Al3Ga3Sb2P4 [Cm] by PBE+D3(BJ) (remark: doubtful: it includes the strain energy of another functional's geometry) -> ΔH_mix relative to GaAlP2 (Cm) and GaAlSb2 (Cm) 31.79 meV per atom
TiNbSi4 [Amm2] by PBE -> density of electronic states g(E) within roughly 0.4 eV on either side of the Fermi level 0.401 states/eV per atom
WZ AlAs, (10-10) facet, 10.3 Å thick film by PET-OMat-S (machine-learned potential) -> surface formation energy 0.63 J m-2
SrHBr [P4/nmm], S on the Br site, on 1 of 16 sublattice sites by PBE -> net magnetic moment of the simulation cell (spin only) 1 μ_B, largest local magnetic moment (spin contribution) 0.522 μ_B
AlGaIn4P6 [P1], Mg on the In site (site 1 of 4), on 1 of 16 sublattice sites by r²SCAN (remark: doubtful: it includes the strain energy of another functional's geometry) -> substitution energy 0.28 eV
Hf2CN [P-3m1], (10-10) surface, 8.2 Å film by r²SCAN (remark: doubtful: it includes the strain energy of another functional's geometry) -> surface formation energy 2.73 J m-2
WSe2, Nb on the W site in a sheet, 14.3% Nb-doped by r²SCAN (remark: doubtful: the moment doesn't fit the electron count, so bands are partly filled on this k-mesh) -> net magnetic moment of the simulation cell (spin only) 0.556 μ_B, largest local magnetic moment (spin contribution) 0.109 μ_B
SnRh2 [Pnma] by SevenNet-l3i5 (machine-learned potential) -> formation enthalpy -0.39 eV/atom
AuBe5-type Ni5Hf by PBE (remark: doubtful) -> density of electronic states g(E) within roughly 0.4 eV on either side of the Fermi level 1.113 states/eV per atom, spin polarisation near the Fermi level -14.87 %
MnSb [P63/mmc], (10-10) facet, 10.3 Å thick film by PBEsol -> density of electronic states g(E) within roughly 0.2 eV on either side of the Fermi level 0.591 states/eV per atom, spin polarisation near the Fermi level 5.23 %, largest local magnetic moment (spin contribution) 3.250 μ_B
Co2VTiSi2 [P21/m], (010) facet, 5.4 Å thick film by LDA -> work function Φ 4.94 eV
TiWC2 [P-6m2], (11-20) facet, 7.2 Å thick film by PBE -> work function Φ 4.25 eV